Crystal; Symmetry; System; Method; Remark; Result
CaLaCo₄; F-43m; -; MVS; -; "density of electronic states g(E) within roughly 0.4 eV on either side of the Fermi level 1.108 states/eV per atom; spin polarization around the Fermi energy -68.51 %; largest on-site spin moment 1.700 Bohr magnetons"
MnAuO₃; P-1; -; r²SCAN; not the ground state; largest on-site spin moment 3.387 Bohr magnetons
Rh₂Ni₂AsP; P4mm; neutral Rh-on-As antisite defect, vs. pure elements, 24 atoms/cell; r²SCAN; doubtful: it includes the strain energy of another functional's geometry; formation energy E_f 3.63 eV
orthorhombic perovskite NaOsO₃; -; -; r²SCAN; -; enthalpy of formation -1.38 eV/atom
Hg₃Zn₅S₇Se; P3m1; neutral Zn vacancy (site 5 of 5), 48 atoms/cell; r2SCAN+D3(BJ)-ATM; doubtful: the moment doesn't fit the electron count, so bands are partly filled on this k-mesh; "net μ_spin per cell 0.732 Bohr magnetons; largest on-site spin moment 0.124 Bohr magnetons"
MgRuIrGe; F-43m; -; r²SCAN; -; length of lattice vector a 6.056 angstrom
Pt₂Sn₃; P6₃/mmc; -; TM; -; density of electronic states g(E) within roughly 0.4 eV on either side of the Fermi level 0.324 states/eV per atom
NaLiZnSe₂; C2/m; (110) surface plane, 7.6 Å thin film; r2SCAN+D3(BJ)-ATM; -; IP 5.50 eV
HfSi₂C₃; Imm2; substitutional Lu on the Hf site, 1 of 9 replaced; HSE06; -; "computed largest gap near EF 0.466 eV; computed ε(lowest unoccupied) − ε(highest occupied) 0.335 eV; net μ_spin per cell 1 Bohr magnetons; largest on-site spin moment 0.214 Bohr magnetons"
Zr₂FeSi₂; P4/mbm; -; PBEsol; without LO-TO splitting; highest-frequency Γ mode without LO–TO splitting 444 1/cm
Sn₇ZnO₈; Amm2; substitutional Pb on the Sn site (site 2 of 5), 1 of 14 replaced; r2SCAN+D3(BJ); -; "length of lattice vector a 3.814 angstrom; unit cell dimension b 7.588 angstrom; unit-cell parameter c 19.23 angstrom; average of the 4 shortest interatomic distances from the doping site 2.349 angstrom; atomic volume change ΔΩ/Ω0 1.339 %"
SrMn₂Sb₂; P-3m1; substitutional Si on the Sb site, 1 of 12 replaced; PBEsol; doubtful; "net μ_spin per cell 0.111 Bohr magnetons; largest on-site spin moment 3.783 Bohr magnetons"
KAuTe₂; P4/mbm; (100) surface plane, 4.0 Å thin film; HSE06; -; computed band gap 1.71 eV
Au₃In₃BiSb₂; P3m1; (11-20) surface plane, 6.9 Å thin film; HSE06; -; computed band gap 0.00 eV
SrCu₂O₃; Cmmm; -; PBEsol; -; density of electronic states g(E) within roughly 0.4 eV on either side of the Fermi level 0.301 states/eV per atom
Sc₃GeS₂; P-3m1; -; r2SCAN+D3(BJ)-ATM; -; cell volume per atom 18.7 Å³/atom
Ti₄NbN₄; I4/m; (100) surface plane, 13.3 Å thin film; r²SCAN; -; electron work function 2.84 eV
m-LaVO₄; -; substitutional Ca on the La site, 1 of 4 replaced; r²SCAN; -; "length of lattice vector a 6.757 angstrom; unit cell dimension b 7.271 angstrom; unit-cell parameter c 8.376 angstrom; average of the 9 shortest interatomic distances from the doping site 2.595 angstrom; atomic volume change ΔΩ/Ω0 -0.907 %"
CaMg₅Pt₆; Cmmm; (010) surface plane, 6.4 Å thin film; r²SCAN; -; surface energy γ 1.55 J/m^2
half-Heusler GdPdBi; -; (110) surface plane, 11.8 Å thin film; HSE06; -; "density of electronic states g(E) within roughly 0.2 eV on either side of the Fermi level 0.078 states/eV per atom; spin polarization around the Fermi energy 47.17 %; largest on-site spin moment 7.096 Bohr magnetons"
La₄Y₂SbP₃; Amm2; -; vdW-DF-cx; -; density of electronic states g(E) within roughly 0.4 eV on either side of the Fermi level 0.794 states/eV per atom
CaMg2Cu4; I4/mmm; (100) surface, 13.1 Å film; HSE06; doubtful: it includes the strain energy of another functional's geometry; surface energy γ 1.11 J/m^2
InSb₂S₄F; -; substitutional Ge on the Sb site (5-fold site) in a sheet, 1 of 8 replaced; HSE06; doubtful; EA 4.79 eV
TaAl₆; -; (101)-cut slab, ~8 Å slab cut parallel to {771} of the cubic parent structure, with Cu occupying the outermost Al sites; HSE06; -; density of electronic states g(E) within roughly 0.2 eV on either side of the Fermi level 0.427 states/eV per atom
CaPdNiAl₅; Imm2; neutral Ni vacancy, 32 atoms/cell; HSE03; -; density of electronic states g(E) within roughly 0.4 eV on either side of the Fermi level 0.305 states/eV per atom
Cd8Zn2S2Te5Se3; C2; -; r²SCAN; -; enthalpy of formation -0.65 eV/atom
NiAgCu₂Al₆; P3m1; (11-20) surface plane, 4.1 Å thin film; r²SCAN; -; density of electronic states g(E) within roughly 0.2 eV on either side of the Fermi level 0.328 states/eV per atom
beta-Al2TiO5; Cmcm; Cd substituting for Al, 1 in 12; PBEsol; -; "net μ_spin per cell 1 Bohr magnetons; largest on-site spin moment 0.180 Bohr magnetons"
CaLa₂HfO₆; P2₁/c; (010) surface plane, 11.9 Å thin film; HISS+SOC; doubtful: it includes the strain energy of another functional's geometry; surface energy γ 1.14 J/m^2
Cu3PSe4; I-42m; Mo substituting for P, 1 in 5; PBEsol; -; "net μ_spin per cell 0.959 Bohr magnetons; largest on-site spin moment 0.539 Bohr magnetons"
Ta₃NbV₂N₃; P1; -; MS2; doubtful: it includes the strain energy of another functional's geometry; enthalpy of formation -0.94 eV/atom
Mo₄S₇Te; P3m1; neutral Mo vacancy (site 3 of 4), vs. pure elements, 36 atoms/cell; LDA; doubtful: it includes the strain energy of another functional's geometry; formation energy E_f 6.50 eV